According to r²SCAN+rVV10, one Kr atom in Al₃O₃N with an amorphous structure (solute at rest in its lowest-energy site in one amorphous cell, centred 2.1 Å from the nearest atom of the solute-free host, minimum solute–host separation r(Kr–Al) = 2.51 Å) (remark: a learned potential made the glass; bonds of the glass change) has a Bader charge of Kr of -0.06 e, a largest displacement of an atom of the glass of 0.57 Å and a strain energy of the glass of 1.00 eV.